## Zr [P63/mmc], B migration by the interstitial mechanism
r²SCAN+rVV10 on rescaled r²SCAN geometries results
remark: the same calculation in r2SCAN missed its lab check on diffusivities
diffusion barrier in the (001) plane without zero-point correction: 1.53 eV
diffusion barrier in the (001) plane with r2SCAN zero-point correction: 1.50 eV

## Ni-Al compound Ni2Al3 [No. 164], phosphorus interstitial migration, at rest P takes a site of Al and pushes that atom out
r²SCAN+rVV10 on rescaled r²SCAN geometries results
remark: not checked against measurements
diffusion barrier in the (001) plane without zero-point correction: 1.03 eV
diffusion barrier in the (001) plane with r2SCAN zero-point correction: 1.02 eV